First-principles data

Formula & Symmetry & Functional & Remark & Highest-frequency Γ mode without LO–TO splitting [cm^-1] \\
\hline
Fe4Pd4Ni5 & I4/m & DFT-PBEsol & without LO-TO splitting & 272 \\